formula, system, theory, remark, log10 of the rate constant in s⁻¹ from the adsorbed state at 800 °C, log10 of the rate constant in s⁻¹ from the adsorbed state at 1000 °C
biaxially strained (−3.0%) clean Si(001)-(2×1), "reaction PH3(g) → PH2* + H* (dissociative adsorption) at the two atoms of one dimer (bare Si and bare Si), 2.22 nm² cell", transition-state theory on rev-vdW-DF2//r2SCAN+rVV10, r2SCAN+rVV10 missed its lab check on barriers, 9.4, 9.9